First-principles data

With AM05, we obtain for BaOsF6 (11-20) (R-3) (7.5 Å film) a net magnetic moment of 0.25 μB per atom.
With r2SCAN meta-GGA, we obtain for Fe2C (0 1 0) (Pbcm) (4.9 Å film) a net magnetic moment of 1.43 μB per atom.
With r2SCAN+rVV10, we obtain for In2MnNiO6 (0 1 0) (P21/c) (8.0 Å film) a net magnetic moment of 0.50 μB per atom.
With DFT (PBEsol), we obtain for IrF4 (1 0 0) (Fdd2) (9.4 Å film) (remark: doubtful) a net magnetic moment of 0.40 μB per atom.
With HISS, we obtain for a (100)-oriented film of FeCo2Pt (about 7 Å thick, with Mn for the outermost Fe) a net magnetic moment of 2.08 μB per atom.
Calculations on Co5Cu3Al2 (Pm) with r2SCAN meta-GGA yield a net magnetic moment of 0.86 μB per atom.
Calculations on IrRhCoNi (11-20) (R3m) (7.9 Å film) with DFT (PBEsol) yield a net magnetic moment of 0.65 μB per atom.
With r2SCAN-L, we obtain for MnW3B8 (Pm) a net magnetic moment of 0.20 μB per atom.
With TASK, we obtain for a (001)-oriented film of MnGaSn (about 12 Å thick) a net magnetic moment of 1.18 μB per atom.
Calculations on KMnSbI6 (P312) with DFT (PBEsol) yield a net magnetic moment of 0.56 μB per atom.
Calculations on BaVSn2F8 (0 1 0) (P-1) (16.5 Å film) with r2SCAN meta-GGA yield a net magnetic moment of 0.25 μB per atom.
Calculations on TiNi6Ge6 (P6/mmm) with r2SCAN meta-GGA yield a net magnetic moment of 0.10 μB per atom.
Calculations on the (110) surface of CoPd2Al3 (P4/mmm) (8.2 Å film) with N12 yield a net magnetic moment of 0.04 μB per atom.
Calculations on the (110) surface of rutile VO2 (P42/mnm) (12.8 Å film) with rMS-RPBEl yield a net magnetic moment of 0.33 μB per atom.
Experiment gives UPtGa (P-62m) a saturation moment per atom of 0.4 μB (Fe2P type, polycrystal, 4.2 K, spontaneous moment). Calculations on UPtGa (P-62m) with DFT-LDA yield a net magnetic moment of 0.64 μB per atom.
With HSE06 hybrid DFT, we obtain for Mg2MnI6 (P-31m) a net magnetic moment of 0.56 μB per atom.